Calculated properties

bond scission of adsorbed ZnI2 that gives ZnI* and I* on molybdenum (110) by rev-vdW-DF2 -> Zn–I distance in the transition state, breaking bond 3.62 Å, rigid-slab imaginary frequency at the first-order saddle point, given as a positive number 36 cm^-1, Q_ads^TS (Bader, net) -0.78 e, ΔZPE‡ (forward) 0.00 eV